Calculated properties

Li2MnV(PO4)2 (P21/m) was studied in Boltzmann equation in r2SCAN (remark: without scattering by spins), where its max-to-min anisotropy ratio of the phonon thermal conductivity at 300 K from r²SCAN BTE calculations equals 1.27, its κ_lat along the lowest-conductivity axis (T = 300 K, BTE, r²SCAN) equals 2.47 W/m-K and its isotropic average of the lattice thermal conductivity at 300 K at the r2SCAN level equals 2.79 W/m-K.